Simulation summary

With r2SCAN ΔSCF on HSE06 geometries, we obtain for a Si atom (bonded to 3 O at 1.61 to 1.65 Å and 1 Si at 2.49 Å; 1.2 Å from the defect's centre; 5.6 Å into the amorphous SiO2 from the other interface) at an O vacancy (charge 0; 5.2 Å into the amorphous SiO2 from the interface) in a stack of SiO2 on Si(001) (model 2) (remark: atoms' shifts narrowly missed their lab check; one small model of the interface; the frozen core made Si's shifts 12% too large in test molecules; includes this model's interface dipole) a core-level Si 2p binding-energy shift (relative to the mean line inside the Si without the defect) of 3.68 eV.
With DD-r2SCAN, we obtain for platinum on the zirconium site in monoclinic zirconium dioxide (overall spin moment 0 μB when the defect charge is -2, 1 μB when it is -3) (remark: one charge is never the lowest (negative U)) a transition level above valence band (-2/-3) of 5.39 eV and a transition level below conduction band (-2/-3) of 0.62 eV.